First-principles data

When the (110) face of CoNi₂B (Pnma) is calculated with r2SCAN, the work function φ is 4.99 eV.

When Ba₁₆CuV₇F₄₈ (P1̄) is calculated with r2SCAN+U (remark: the magnetic order is undecided), the largest site-resolved magnetic moment is 2.21 μB, the Js is 0.08 T, the abs(P(EF)) is 74 % and the FM stabilisation energy against the most favourable competing order is 0.0 meV per magnetic atom.

When cubic ZnO₂ is calculated with HSE06, the net magnetic moment μ is 0.00 μ_B/atom.

We ran RPA, on RPBE's structures on the (101̄1) face of CuBeTe₂ (R3m) (sites: 1) and found that its H adsorption energy (RPA) is 0.10 eV.

When Ti₃S (P4/nmm) is calculated with PBEsol, the crystal density is 4.63 g cm⁻³, the energy above the convex hull of competing phases is 236 meV/atom and the electronic DOS g(EF) is 1.15 per eV per atom.

When FeNiP (P6̄2m) is calculated with r2SCAN, the V/N is 11.0 Å³ per atom.

When CsSr5N10 (P4/mmm) is calculated with PBEsol, the K0 is 51 GPa.

When the (001) face of LiSr₂CuGa₂Te₂O₁₂ (P1̄) is calculated with r2SCAN+U, the E_vac − E_VBM is 1.48 eV.

We ran r2SCAN on NaCa5Nb6O19 (Cmc21) and found that its V/N is 12.6 Å³ per atom.

When UB6O12 (R-3) is calculated with r2SCAN, the G is 21 GPa and the Young's modulus is 54 GPa.

When CsPbF₃ (Cmcm) is calculated with HSE06, the computed minimum vertical gap between the valence and conduction bands is 5.13 eV, the computed electronic band gap Eg with SOC included is 4.32 eV, the crystal density is 5.43 g cm⁻³ and the energy above the convex hull of competing phases is 6 meV/atom. Experiment gives CsPbF3 (Pm-3m) a density of 6 g/cm³.

We ran r2SCAN on CsBa₄Hf₂Ta₃O₁₆ (P4/mmm) and found that its E_f is -3.33 eV per atom.

We ran r2SCAN on CrSn₆Ge₆Te₁₃ (P1) and found that its net magnetic moment μ is 0.00 μ_B/atom.

When MgZnO2 (Pbam) is calculated with r2SCAN, the E_f is -2.23 eV per atom.

When Ca₂Zn₂As₂S (R3̄m) is calculated with r2SCAN+rVV10, the E_f is -1.28 eV per atom.

We ran r2SCAN on Fe2Co (P-3m1) and found that its E_f is -0.16 eV per atom.